| compound | symmetry | case | method | remark | result |
|---|---|---|---|---|---|
| tetragonal TaNi | #123 | keeping the TaPd lattice | r²SCAN | - | Drude plasma energy (along c) 5.432 eV; resistivity times mean free path, ρλ (mean over directions) 7.520 10⁻¹⁶ Ω m²; resistivity times mean free path, ρλ (in the basal plane) 6.920 10⁻¹⁶ Ω m²; resistivity times mean free path, ρλ (along c) 9.099 10⁻¹⁶ Ω m² |
| tetragonal CaCd₃Zn | #107 | - | PBEsol | doubtful | Drude plasma energy (along c) 6.982 eV |